compound; space group; system; method; result
Pb3ZrTi2O9; P4mm; -; PBE; "single-crystal elastic constant C13 51.28 GPa; single-crystal elastic constant C33 37.62 GPa; single-crystal elastic constant C44 27.22 GPa"
WMo5; C2/m; +1% biaxial strain in the (100) plane; WC; theoretical band gap 0.00 eV
GeSi4C5; P3m1; -; HSE06@PBE; theoretical minimum direct band gap 3.896 eV
monoclinic nickel tungstate; -; [001] axis strained uniaxially by +0.75%; PBEsol+U; net spin moment 0.33 μB/atom